orthorhombic Y3Ni2Ge3 (space group Cmcm) | r2SCAN | mean Y Bader volume: 15.7 Å3 | mean Ni Bader volume: 17.2 Å3 | mean Ge Bader volume: 23.5 Å3
monoclinic C9H7NO2 (space group P2_1) | r2SCAN | r2SCAN band gap without spin-orbit coupling: 2.89 eV
monoclinic HfTe3 (space group P2_1/m) | r2SCAN+rVV10 | mean Hf Bader volume: 14.8 Å3 | mean Te Bader volume: 33.9 Å3
monoclinic C10H8Br2Cl2CuN2 (space group P2_1/c) | r2SCAN+rVV10 | H–C nearest-neighbor distance: 1.08 Å | N–C nearest-neighbor distance: 1.34 Å | C–C nearest-neighbor distance: 1.38 Å | C–Cl nearest-neighbor distance: 1.73 Å | N–Cu nearest-neighbor distance: 2.01 Å | Cu–Br nearest-neighbor distance: 2.44 Å
monoclinic C9H4I2OS2 (space group P2_1/c) | r2SCAN+rVV10 | mean C Bader volume: 10.8 Å3 | mean H Bader volume: 6.0 Å3 | mean O Bader volume: 17.4 Å3 | mean S Bader volume: 25.3 Å3 | mean I Bader volume: 45.1 Å3
tetragonal MgPt2In (space group P4/mmm) | r2SCAN | real part of the dielectric function at 633 nm: -2.5 | imaginary permittivity ε″ at 633 nm: 13
monoclinic Ag3FeBr2F6 (space group C2) | HSE06 | calculated spin-resolved band gap (one channel): 4.17 eV
Ca3Ga2Si3O12 (space group Ia-3d) | r2SCAN | ΔE_f: -3.0 eV/atom
tetragonal CsSH (space group I4/m) | r2SCAN+rVV10 | E above hull: 0.0 meV per atom | atomization energy per atom: 3.04 eV/atom | calculated density: 3.65 g/cc
tetragonal Sr2Zn (space group I4/mmm) | r2SCAN | zz component of the Sr electric-field-gradient tensor in its principal axis system: 0.32 ×10²¹ V/m² | asymmetry parameter of the electric field gradient at Sr: 0.00 | absolute value of the nuclear quadrupole coupling constant of strontium: 2.36 MHz | highest zero-field quadrupole resonance frequency of the Sr nuclei: 0.393 MHz | zz component of the Zn electric-field-gradient tensor in its principal axis system: 0.23 ×10²¹ V/m² | asymmetry parameter of the electric field gradient at Zn: 0.00
orthorhombic La3Pd4Ge2Si2 (space group Immm) | r2SCAN | width of the energy range where the principal components of Re ε differ in sign: 0.00 eV | avg. Im ε_inter for λ from 800 to 2500 nm: 33
triclinic C22H18CuN10O14S4 (space group P-1) | HSE06 | calculated E_g^dir: 2.58 eV
tetragonal Mg2Pd5ZnSi2 (space group P4/mbm) | r2SCAN | density of states at the Fermi energy: 0.40 per eV per atom
orthorhombic Ti3Cu4Si4 (space group Immm) | r2SCAN | mean Ti Bader volume: 10.6 Å3 | mean Cu Bader volume: 13.0 Å3 | mean Si Bader volume: 16.3 Å3
tetragonal GaCrWO6 (space group P4_2nm) | r2SCAN+U | m_e* (∥ ab): 2.6 m₀ | m_e*[001]: 2.1 m₀
BaCu3Si2 (space group C2/m) | r2SCAN | cell volume per atom: 19 Å³ per atom
monoclinic VO(AsO4) (space group P2_1/c) | r2SCAN | calculated change in the smallest direct energy gap per unit volumetric strain: -0.58 eV
Tl2CeBr2Cl4 (space group C2/m) | r2SCAN with spin–orbit coupling | valence-band spin splitting Δ_v: 0.00 meV | valence-band linear Rashba/Dresselhaus spin-splitting coefficient: 0.00 eV Å | energy separation of the spin-split conduction bands: 0.00 meV | conduction-band spin-splitting constant α: 0.00 eV Å
tetragonal LaZnSbO (space group P4/nmm) | r2SCAN | La–O nearest-neighbor distance: 2.41 Å | Zn–Sb nearest-neighbor distance: 2.71 Å
Ga5AlSn (space group P4/mmm) | r2SCAN | Ga–Al nearest-neighbor distance: 2.85 Å | Ga–Ga nearest-neighbor distance: 2.85 Å | Ga–Sn nearest-neighbor distance: 2.95 Å
PtZn8Ga2 (space group C2/m) | r2SCAN | interband ε_2 at 3 eV: 13 | interband ε_2 at 5 eV: 3.9
hexagonal Ti4AuSiN2 (space group P-6m2) | r2SCAN | reflectance at 450 nm: 53 % | reflectance at 550 nm: 55 % | reflectance at 633 nm: 51 % | reflectance at 650 nm: 53 %
hexagonal Y3Mg3CuAgAl (space group P-6) | r2SCAN | Mg–Cu nearest-neighbor distance: 2.76 Å | Mg–Al nearest-neighbor distance: 2.93 Å | Mg–Ag nearest-neighbor distance: 2.95 Å | Y–Cu nearest-neighbor distance: 3.07 Å
rhombohedral K3Na3CoBr8 (space group R-3m) | r2SCAN+U+rVV10 | Co–Br nearest-neighbor distance: 2.66 Å | Na–Br nearest-neighbor distance: 2.95 Å | K–Br nearest-neighbor distance: 3.20 Å
orthorhombic AlGeI (space group Cmcm) | r2SCAN+rVV10 | ΔE_f: -0.3 eV/atom
hexagonal AgCuGa2O4 (space group P-6m2) | HSE06 | calculated E_gap: 1.6 eV
orthorhombic SrCaAu2In4 (space group Amm2) | r2SCAN | plasma frequency ω_p: 4.24 eV | rms Fermi velocity ⟨v_F²⟩^(1/2): 7.61 ×10⁵ m/s | ρ_0 × λ: 22.4 ×10⁻¹⁶ Ω m² | min. plasma freq.: 3.86 eV | highest plasma frequency ω_p in any direction: 4.82 eV | ρ_0λ along the best axis: 17.6 ×10⁻¹⁶ Ω m²
monoclinic BaYBO4 (space group P2_1/m) | r2SCAN shifted to the HSE06 gap | optical absorption edge at 1 μm⁻¹ (direct transitions only): 6.37 eV | calculated energy difference ΔE (absorption onset minus band gap): 0.16 eV | optical absorption edge at 10 μm⁻¹ (direct transitions only): 6.79 eV | direct absorption coefficient at 589 nm: 0.00 per μm | maximum theoretical PV efficiency for a 0.5-micrometer-thick absorber (direct absorption only): 0.0 %
monoclinic Ca5YTe6 (space group C2/m) | r2SCAN+rVV10 | interband ε_2 at 0.5 eV: 0.40 | interband ε_2 at 0.75 eV: 0.12 | interband ε_2 at 1 eV: 0.04 | interband ε_2 at 1.25 eV: 0.18 | interband ε_2 at 1.5 eV: 0.28 | interband ε_2 at 2 eV: 0.26
orthorhombic Ba8IrPt2Au (space group Cmmm) | r2SCAN | ΔE_f: -0.6 eV/atom
rhombohedral SrYBi2 (space group R-3m) | r2SCAN+rVV10 | calculated fundamental gap including spin–orbit effects: 0.00 eV
Ti2Mo2Ni (space group I4/mmm) | r2SCAN | Ti 3d PDOS at E_F (states/eV/Ti atom): 0.60 | Mo 4d PDOS at E_F (states/eV/Mo atom): 0.24 | Ni 3d PDOS at E_F (states/eV/Ni atom): 0.41